Calculated properties

| Crystal | Symmetry | System | Theory | Remark | Result |
|---|---|---|---|---|---|
| W$_2$Mo$_2$Si$_6$GeC$_9$ | Pm | close dopant pair | hybrid DFT (HSE06) | doubtful: it includes the strain energy of another functional's geometry | pair association energy (negative favors association) -1.169 eV |
| Sr₂AsBr | I4₁/amd | - | DFT-PBEsol | - | volume per atom 32 Å³ per atom |